{"formula": "rubidium aluminate", "sg": "No. 227", "xc": "r2SCAN+rVV10", "density [g/cm³]": 3.74, "energy above competing phases [meV/atom]": 27, "cohesive energy [eV/atom]": 5.38}
{"formula": "iron aluminum silicide Fe3AlSi2", "sg": "No. 164", "xc": "r²SCAN", "density [g/cm³]": 6.62, "energy above competing phases [meV/atom]": 7, "cohesive energy [eV/atom]": 4.77, "states at Fermi level [per eV per atom]": 0.50}
{"formula": "rubidium manganese oxide RbMnO2", "sg": "No. 2", "xc": "r²SCAN", "density [g/cm³]": 4.20, "energy above competing phases [meV/atom]": -59, "cohesive energy [eV/atom]": 4.38}
{"formula": "platinum telluride Pt2Te", "sg": "No. 62", "xc": "r²SCAN", "density [g/cm³]": 14.27, "energy above competing phases [meV/atom]": 166, "cohesive energy [eV/atom]": 4.63, "states at Fermi level [per eV per atom]": 0.46}
{"formula": "Si2CN4", "sg": "No. 41", "xc": "r²SCAN", "density [g/cm³]": 2.24, "energy above competing phases [meV/atom]": 84, "cohesive energy [eV/atom]": 5.92}
{"formula": "AlYGeO5", "sg": "No. 55", "xc": "r²SCAN", "density [g/cm³]": 5.27, "energy above competing phases [meV/atom]": -19, "cohesive energy [eV/atom]": 6.24}
{"formula": "magnesium zinc telluride MgZn2Te3", "sg": "No. 9", "xc": "r²SCAN", "density [g/cm³]": 4.92, "energy above competing phases [meV/atom]": 13, "cohesive energy [eV/atom]": 2.63}
{"formula": "sodium dysprosium selenide NaDySe2", "sg": "No. 166", "xc": "r2SCAN+rVV10", "density [g/cm³]": 5.70, "energy above competing phases [meV/atom]": -150}